Computed values

crystal & method & remark & −log K$_a$ at 25 °C \\
\hline
equilibrium [CeF4(H2O)3]⁻ ⇌ [CeF4(OH)(H2O)]²⁻ + H2O + H⁺ in aqueous solution & ωB97M-V/C-PCM//B3LYP-D4 with no outer waters and a literature proton hydration energy & the same calculation in ωB97M-V/SMD missed its lab check & 11.9 \\